Computed values

Crystal, Symmetry, System, Functional, Estimated energy of the first 4f–5d absorption band of Eu²⁺ [eV]
Ba2InTaO6, Fm-3m, -, "r²SCAN+U ΔSCF, scaled to measurement", 3.31
BaLa2O4, Cc, -, "r²SCAN+U ΔSCF, scaled to measurement", 2.26
LiLu3O5, C2, site: Lu1, "r²SCAN+U ΔSCF, scaled to measurement", 2.24